Calculated properties

## In2PAs (R3m)
GGA-PBE results
remark: without LO-TO splitting
top zone-centre optical mode: 288 cm^-1

## cubic ordered Sn0.5Ge2.5N4 (F-43m, cubic)
vdW-DF-cx results
calculated bandgap energy: 1.32 eV

## Li3Co2NbO6 (C2/m)
GGA-PBEsol results
enthalpy of formation: -1.83 eV per atom

## monoclinic ordered GaTe0.25Se0.75 (P2/m, monoclinic), +3% biaxial strain in the (001) plane
PET-MAD-S 1.6+D3(BJ) (machine-learned potential) results
atomic volume: 27.0 Å3/atom

## cubic GdPd3 (Pm-3m, cubic), +1.6% biaxial strain in the (110) plane
r2SCAN meta-GGA results
remark: doubtful
DOS within ~0.2 eV of EF: 0.334 states/eV per atom
spin polarisation near the Fermi level: -1.77 %

## monoclinic W5Mo2 (C2/m, monoclinic), -2.4% biaxial strain in the (010) plane
MACE-MPA-0 (machine-learned potential) results
E_strain: 34.90 meV per atom
mean in-plane normal stress in the tension-positive convention: -15.47 GPa

## orthorhombic aluminium antimonide (AlSb) (Cmcm, orthorhombic)
WC results
remark: doubtful: it includes the strain energy of another functional's geometry
total energy per atom referenced to the wurtzite (B4) structure: 123.9 meV per atom

## AgLi3H8N4 (I-4), -1.5% biaxial strain in the (001) plane
GGA-PBEsol results
E_strain: 0.957 meV per atom
mean in-plane normal stress in the tension-positive convention: -0.892 GPa

## trigonal ordered W0.5Mo0.5Te2 (P-3m1, trigonal)
vdW-DF2 results
calculated minimum direct band gap: 0.652 eV

## Pb3Zn2S4Se (R3m)
GGA-PBEsol results
atomic volume: 25.2 Å3/atom

## Cd2SSe (Cm), +3% shear strain between [100] and [010]
Stillinger-Weber (force field) results
E_strain: 2.504 meV per atom
shear stress τ: 1.019 GPa

## hexagonal gallium(III) phosphide
BLYP results
Debye temperature (elastic): 420.3 K
experiment: GaP (F-43m): Debye temperature 435 K